DFT results

| Formula | Symmetry | Case | Method | Remark | Isotropic ⁹¹Zr hyperfine coupling a [MHz] |
|---|---|---|---|---|---|
| m-zirconium oxide | - | complex of calcium on the zirconium site and tantalum on the zirconium site (CaZr–TaZr), charge -2, spin 1/2, about C1 symmetry, nucleus: Zr with 7 O at 1.98 to 2.34 Å, 3.9 Å from the atom with the most spin | r²SCAN on HSE06 geometries | hardly checked against measurements for such a metal; the isotropic part is numerically unsure by about 3 MHz; the isotropic part lacks core polarization; in a test radical the isotropic part was over 25% off the all-electron value | 7.46 |
| ordered Hf0.5Zr0.5O2 | Pc, monoclinic | complex of strontium on the hafnium site and titanium on the hafnium site (SrHf–TiHf), polar orthorhombic phase, Hf and Zr in alternate (001) planes, charge -1, spin 1/2, about C1 symmetry, nucleus: Zr with 7 O at 2.02 to 2.40 Å, 2.1 Å from the atom with the most spin | HSE06 hybrid DFT | this charge is never the stable one; the isotropic part is numerically unsure by about 3 MHz; the isotropic part lacks core polarization | 15.0 |